DFT results

Within r2SCAN+rVV10, Zn3Cd12GeSe16 [I-43m, No. 217] is found to have a mass per unit volume of 5.47 g/cm³, an E_hull (compound itself excluded from the hull) of 36 meV per atom and an atomization energy per atom of 2.81 eV atom⁻¹.
Within DFT (r2SCAN), a CoTc3(0001) slab [P6_3/mmc, No. 194] is found to have a WF of 4.96 eV.
Within r2SCAN+rVV10, TeSe [P3_121, No. 152] is found to have an E_form of -0.02 eV atom⁻¹.
Within hybrid DFT (HSE06), Sr2Sb2S5 [Pca21] is found to have a theoretical E_g (direct) of 1.83 eV and a theoretical E_g^SOC of 1.80 eV.
Within DFT (r2SCAN), Cr3C2 [Pnma] is found to have a net magnetization of 0.00 μ_B/atom.
Within r2SCAN+U+rVV10 fit to orders, Monte Carlo, beta-FeBiO3 (transition: Néel) is found to have a Néel temperature from energy mapping of 516 K. Measurements on FeBiO3 (rhombohedrally distorted perovskite, R3c) find a Néel temperature of 370 °C.
Within r2SCAN+rVV10, SnAg4Te5 [I4/m, No. 87] is found to have a net magnetization of 0.00 μ_B/atom.
Within the study of a defect (r2SCAN, against HSE06's band edges), gallium-site magnesium in ordered Ga0.25Al0.75P [P-43m, No. 215] is found to have a defect formation energy at mid-gap under the most favorable growth conditions of 0.62 eV.
Within DFT (r2SCAN), Ni5La9O19 [Fmm2, No. 42] is found to have a volume per atom of 14.2 Å³ per atom.
a Pt17La8Sb14(101) slab [I4cm, No. 108] was studied in DFT (r2SCAN) (remark: on the PtSb side of (101), with the saddle 0.84 eV below the gas), where its H2S dissociation barrier starting from the gas-phase molecule at the r2SCAN level equals 0.00 eV.
Within DFT (r2SCAN), Be3Ni [I4/mmm, No. 139] is found to have a theoretical energy band gap of 0.00 eV.
Al2Cu2TeSe3 [C2, No. 5] was studied in DFT (r2SCAN), where its mass per unit volume equals 4.94 g/cm³, its E_hull (compound itself excluded from the hull) equals 16 meV per atom and its atomization energy per atom equals 3.76 eV atom⁻¹.
A neutral vacant sulfur site in HgAgS [C2/m, No. 12] (S-rich conditions) was studied in r2SCAN+rVV10, where its formation enthalpy equals 1.53 eV.
Within DFT (r2SCAN), a Co3W(21-30) slab [P-6m2, No. 187] is found to have a surface energy γ of 2.22 J/m^2.
ordered Ta2.5Nb0.5C2 [C2/m, No. 12] was studied in DFT (PBEsol), where its compression modulus equals 276 GPa.
Within DFT (r2SCAN), an OsCo(001) slab [Pmma, No. 51] is found to have a WF of 4.90 eV.